Computed values

W (#229), Ga substituting for W at a ⟨100⟩ edge dislocation, Burgers vector ⟨100⟩, line along ⟨011⟩, glide plane (011), one defect per 8.9 Å of line by GGA-PBEsol → shortest bond length of Ga at the dislocation core 2.53 Å, net charge of Ga at the dislocation core from Löwdin population analysis -0.84 e, core-centre distance of the minimum-energy site 1.6 Å, ΔV/V (Voronoi) of its most favorable site in the clean core -5.7 %
free-standing (100) slab of polar orthorhombic (Pca21) HfO$_{2}$ with 6 cation layers, polar axis c, 1×2 cell, bare, doped with 2 Sm for Hf and 1 O vacancy per 51 Å² cell, dopants in the second cation layer by r2SCAN+rVV10 (remark: this method missed its lab check; the doped film is only metastable with the dopants in the middle; includes a rearrangement of a face with the dopants in the middle) → dopant segregation energy referenced to the mid-film site, negative when segregation is favored -0.225 eV per Sm
reaction Ti(cyclo[CCHCHCHCHCH])* → Ti* + cyclo[CCHCHCHCHCH]* on Si/Ti-terminated C54-TiSi2(131) (axes a < b < c) by r2SCAN+rVV10//rev-vdW-DF2 (remark: the same calculation in rev-vdW-DF2 missed its lab check) → activation energy (E$_{a}$) relative to the adsorbed reactant state 1.79 eV
zero-bias junction of w-Al$_{0.67}$Sc$_{0.33}$N(0001) with Ti-terminated TiN(111) on both sides, 8 cation planes thick, ordered alloy with zigzag chains of the rarer cation, rock-salt TiN strained to fit the film, abrupt single-domain model, with 1/3 H added for each outermost cation at its top interface by r2SCAN+rVV10 (remark: not checked against measurements; the electrode is strained by up to 5.6%; such voltages were far off in lab checks, mostly with the wrong sign) → built-in potential V$_{bi}$ (n-type Schottky barrier at the top electrode minus that at the bottom, at D = 0) -0.13 V
zinc-blende InP (F-43m), As on In's site, charge +1, spin 1/2, about Td symmetry, nucleus: In with 4 P at 2.56 Å, 4.97 Å from the atom with the most spin, mean of 12 alike by HSE06 → spin density integrated over the atom's Voronoi cell 0.000 electrons
intermediate in the aqueous oxidation of the Si-H bond of Si(GeH3)3-H (a cluster model of SiGe) by H2O2 with F⁻, 3 further explicit waters, etchant at 1 mol/L, its parts already together, multistep oxidation; at this point: adduct by ωB97M-V/SMD//B3LYP-D4 → Wiberg index of the scissile Si–H bond to the leaving group 0.90, IAO atomic charge at the Si centre 0.48 e, IAO charge q(H) of the leaving atom -0.15 e, Wiberg bond index of the newly formed Si–F bond 0.29
amorphous oxide with a metal composition of In:Ga:Zn = 2:1:3, O atom (bonded to 3 In and 1 Zn; 2.72 Å from the defect) at an O vacancy (charge 0; the missing O was bonded to 3 In and 1 Zn; nearest metals In at 2.2 Å, In at 2.3 Å, Zn at 2.4 Å, Zn at 3.2 Å and Zn at 3.2 Å) by r²SCAN (remark: such values missed their lab check; a learned potential made the glass; it may ionize in a larger cell; includes a lasting rearrangement of the glass) → C_Q(¹⁷O) 2.97 MHz, EFG asymmetry parameter η 0.11
AlN (P63mc), Y on Al's site at the threading edge (a-type) dislocation, Burgers vector 1/3⟨11-20⟩, line along [0001], glide plane (1-100), core structure: 4 ring, one defect per 10.0 Å of line by HSE06 on r2SCAN geometries (remark: not checked against measurements) → stable q (core site, E$_{F}$ − E$_{V}$ = E$_{g}$/2) 0.00 e, stable q (bulk site, E$_{F}$ − E$_{V}$ = E$_{g}$/2) 0.00 e
monoclinic (P21/c) Hf0.5Zr0.5O2 with Tb on 6.25% of the cation sites and compensating vacancies on 1.56% of the O sites, stress-free, one quasi-random Hf15Zr15Tb2O63 cell by r2SCAN+rVV10 (remark: not checked against measurements) → VRH bulk modulus 190 GPa, Hill-averaged shear modulus 91 GPa
the reaction HCOOH* → COOH* + H* on Ru(0001) precovered with 1.9 chd per nm², 1.59 nm² cell, chd: 1,3-cyclohexadiene by rev-vdW-DF2 → C–H distance in the transition state, breaking bond 1.35 Å, ν‡ (magnitude of the imaginary frequency, fixed slab) 270 cm⁻¹, Q$_{ads}$^TS (Bader, net) -0.61 e, E$_{ZPE}$(TS) − E$_{ZPE}$(IS) -0.12 eV
gaseous HfF3(NMe2), name: (dimethylamido)trifluorohafnium by binary-encounter-Bethe (BEB) theory on G0W0 levels//ωB97X-D3(BJ) (remark: not checked against measurements) → total electron-impact ionization cross section at 70 eV 14.9 Å², total electron-impact ionization cross section at 100 eV 15.2 Å², total electron-impact ionization cross section at 200 eV 13.0 Å², total electron-impact ionization cross section at 500 eV 8.10 Å², total electron-impact ionization cross section at 1000 eV 5.04 Å²
diffusion of the interstitial N along the coincidence interface of Al-terminated θ-CuAl2(001) with Ta-terminated WC-type TaN(0001), matched at 3:15 surface cells, rotated by 15°, TaN strained by 0.1% and -3.7% by RPBE (remark: the same calculation in r2SCAN missed its lab check; an idealized interface; some host atoms leave their sites in the lowest form) → E$_{segr}$ vs the same defect in bulk CuAl$_{2}$ (<0 = bound) -0.48 eV
alpha-Al2O3 (R-3c), Cl on O's site next to Cl on O's site, charge +1, spin 1/2, about C1 symmetry, nucleus: Cl with 3 Al at 2.13 to 2.28 Å, part of the defect, 2.86 Å from the atom with the most spin by r2SCAN on HSE06 geometries (remark: this charge is never the stable one; the isotropic part lacks core polarization; in a test radical the isotropic part was over 25% off the all-electron value) → isotropic hyperfine parameter A$_{iso}$ of chlorine-35 2.40 MHz, anisotropic ³⁵Cl hyperfine parameter b (A∥ = a + 2b) 0.14 MHz
AbC–AccA-stacked antiparallel van der Waals heterobilayer of GaSe-type InS on ZrSe$_{2}$, sites lettered from the bottom, anions in capitals, strained to a common lattice by HSE06 on r2SCAN+rVV10 geometries (remark: not checked against measurements) → valence band maximum at the Γ point with respect to the top-surface vacuum level -6.308 eV, fraction of the VBM probability density in layer 1 from the bottom 100 %, fraction of the VBM probability density in layer 2 from the bottom 0.00 %, CBM energy at the M point referenced to the top-surface vacuum level -5.011 eV, layer 1 contribution to the CBM (layers counted from the bottom) 99 %, layer 2 contribution to the CBM (layers counted from the bottom) 1 %
SiMe2(NMe2)2 adsorbed on amorphous HfO2 with 6.7 F per nm², coverage 0.84 per nm², intact by r2SCAN+rVV10 (remark: one small patch, and a learned potential made the glass; the surface is metastable, as it has a lower form) → energy cost of deforming the surface to its adsorbed geometry 0.60 eV, energy cost of distorting the adsorbate from its free geometry to its adsorbed geometry 0.72 eV, adsorbate-surface interaction energy relative to the deformed fragments -3.32 eV, nonlocal correlation contribution to the adsorption energy (dispersion) -0.79 eV
bare Al(111), band of the Al-F stretch of F bonded to two Al (one mode per cell) at the reacting site after the step MoF6 → MoF5* + F*, 1.1 nm² cell by r2SCAN+rVV10 (remark: the product may have lower forms) → mean length of the bonds involved in the stretch 1.829 Å, Cartesian interatomic force constant along the bond 7.3 eV/Å²